DFT results

## hexagonal Zr₃Cu₄Si₂ (P-62m, No. 189)
r2SCAN results
r2SCAN square-wire resistivity ρ (w = 8 nm, T = 300 K, any SOC correction included): 94.9 micro-ohm cm
r2SCAN Drude scattering time τ of electrons at 300 K, including any SOC correction: 13.7 fs
Ziman resistivity ρe-ph at T = 77 K (r²SCAN plus SOC correction, if any): 10.67 micro-ohm cm
plasma frequency (r2SCAN, with any SOC correction): 2.15 eV
relative temperature coefficient of the electron-phonon resistivity, d(ln ρ)/dT, at 300 K: 0.374 % per K
ρ_max/ρ_min over directions (r2SCAN, SOC-corrected where applicable): 1.23

## monoclinic Dy₃Sc₂S₇ (C2/m, No. 12)
r2SCAN results
r2SCAN square-wire resistivity ρ (w = 8 nm, T = 300 K, any SOC correction included): 55.1 micro-ohm cm
r2SCAN Drude scattering time τ of electrons at 300 K, including any SOC correction: 14.9 fs
Ziman resistivity ρe-ph at T = 77 K (r²SCAN plus SOC correction, if any): 10.84 micro-ohm cm
plasma frequency (r2SCAN, with any SOC correction): 2.05 eV
relative temperature coefficient of the electron-phonon resistivity, d(ln ρ)/dT, at 300 K: 0.376 % per K
ρ_max/ρ_min over directions (r2SCAN, SOC-corrected where applicable): 14.45

## orthorhombic Zr₃GeO (Cmcm, No. 63)
r2SCAN results
r2SCAN square-wire resistivity ρ (w = 8 nm, T = 300 K, any SOC correction included): 47.8 micro-ohm cm
r2SCAN Drude scattering time τ of electrons at 300 K, including any SOC correction: 13.0 fs
Ziman resistivity ρe-ph at T = 77 K (r²SCAN plus SOC correction, if any): 4.98 micro-ohm cm
plasma frequency (r2SCAN, with any SOC correction): 3.01 eV
r2SCAN phonon-limited temperature coefficient of resistivity α at 300 K with any correction for spin-orbit coupling: 0.388 % per K
maximum-to-minimum directional resistivity ratio: 3.14

## rhombohedral Sc₂N (R-3m, No. 166)
r2SCAN results
r2SCAN square-wire resistivity ρ (w = 8 nm, T = 300 K, any SOC correction included): 34.0 micro-ohm cm
r2SCAN Drude scattering time τ of electrons at 300 K, including any SOC correction: 12.2 fs
resistivity due to phonon scattering at 77 K, calculated with Ziman's formula: 2.03 micro-ohm cm
plasma frequency (r2SCAN, with any SOC correction): 3.54 eV
r2SCAN phonon-limited temperature coefficient of resistivity α at 300 K with any correction for spin-orbit coupling: 0.439 % per K
ρ_max/ρ_min over directions (r2SCAN, SOC-corrected where applicable): 3.95

## rhombohedral La₂Pd₁₅Ag₂ (R-3m, No. 166)
r2SCAN results
r2SCAN square-wire resistivity ρ (w = 8 nm, T = 300 K, any SOC correction included): 74.1 micro-ohm cm
r2SCAN Drude scattering time τ of electrons at 300 K, including any SOC correction: 8.3 fs
Ziman resistivity ρe-ph at T = 77 K (r²SCAN plus SOC correction, if any): 12.30 micro-ohm cm
plasma frequency (r2SCAN, with any SOC correction): 3.16 eV
r2SCAN phonon-limited temperature coefficient of resistivity α at 300 K with any correction for spin-orbit coupling: 0.345 % per K
ρ_max/ρ_min over directions (r2SCAN, SOC-corrected where applicable): 1.21

## Ti4NbN4 (C2/m), spin-orbit: if heavy
r2SCAN results
r2SCAN square-wire resistivity ρ (w = 8 nm, T = 300 K, any SOC correction included): 60.9 micro-ohm cm

## rhombohedral Pd₃S₂ (R32, No. 155)
r2SCAN results
r2SCAN square-wire resistivity ρ (w = 8 nm, T = 300 K, any SOC correction included): 51.7 micro-ohm cm
r2SCAN Drude scattering time τ of electrons at 300 K, including any SOC correction: 14.1 fs
Ziman resistivity ρe-ph at T = 77 K (r²SCAN plus SOC correction, if any): 4.87 micro-ohm cm
intraband plasma energy at the r2SCAN level: 3.22 eV
r2SCAN phonon-limited temperature coefficient of resistivity α at 300 K with any correction for spin-orbit coupling: 0.372 % per K
ρ_max/ρ_min over directions (r2SCAN, SOC-corrected where applicable): 1.07

## orthorhombic Sr₂LaO₃ (Immm, No. 71)
r2SCAN results
r2SCAN square-wire resistivity ρ (w = 8 nm, T = 300 K, any SOC correction included): 48.7 micro-ohm cm
r2SCAN Drude scattering time τ of electrons at 300 K, including any SOC correction: 8.7 fs
Ziman resistivity ρe-ph at T = 77 K (r²SCAN plus SOC correction, if any): 3.57 micro-ohm cm
plasma frequency (r2SCAN, with any SOC correction): 4.22 eV
r2SCAN phonon-limited temperature coefficient of resistivity α at 300 K with any correction for spin-orbit coupling: 0.389 % per K
ρ_max/ρ_min over directions (r2SCAN, SOC-corrected where applicable): 1.12

## rhombohedral Nb₂VC₂ (R3m, No. 160), spin-orbit: if heavy
r2SCAN results
r2SCAN square-wire resistivity ρ (w = 8 nm, T = 300 K, any SOC correction included): 31.9 micro-ohm cm

## Mg3Rh4B2 (P2/m)
r2SCAN results
r2SCAN square-wire resistivity ρ (w = 8 nm, T = 300 K, any SOC correction included): 30.1 micro-ohm cm
r2SCAN Drude scattering time τ of electrons at 300 K, including any SOC correction: 21.2 fs
Ziman resistivity ρe-ph at T = 77 K (r²SCAN plus SOC correction, if any): 2.10 micro-ohm cm
plasma frequency (r2SCAN, with any SOC correction): 3.92 eV
r2SCAN phonon-limited temperature coefficient of resistivity α at 300 K with any correction for spin-orbit coupling: 0.388 % per K
maximum-to-minimum directional resistivity ratio: 1.21

## monoclinic Ti₆N₅ (C2/m, No. 12)
r2SCAN results
r2SCAN square-wire resistivity ρ (w = 8 nm, T = 300 K, any SOC correction included): 52.4 micro-ohm cm
r2SCAN Drude scattering time τ of electrons at 300 K, including any SOC correction: 11.1 fs
Ziman resistivity ρe-ph at T = 77 K (r²SCAN plus SOC correction, if any): 1.90 micro-ohm cm
plasma frequency (r2SCAN, with any SOC correction): 3.41 eV
relative temperature coefficient of the electron-phonon resistivity, d(ln ρ)/dT, at 300 K: 0.481 % per K
ρ_max/ρ_min over directions (r2SCAN, SOC-corrected where applicable): 1.19

## orthorhombic Sc₄S₃ (Cmmm, No. 65)
r2SCAN results
r2SCAN square-wire resistivity ρ (w = 8 nm, T = 300 K, any SOC correction included): 58.0 micro-ohm cm
r2SCAN Drude scattering time τ of electrons at 300 K, including any SOC correction: 12.0 fs
resistivity due to phonon scattering at 77 K, calculated with Ziman's formula: 5.82 micro-ohm cm
plasma frequency (r2SCAN, with any SOC correction): 2.92 eV
r2SCAN phonon-limited temperature coefficient of resistivity α at 300 K with any correction for spin-orbit coupling: 0.382 % per K
ρ_max/ρ_min over directions (r2SCAN, SOC-corrected where applicable): 1.82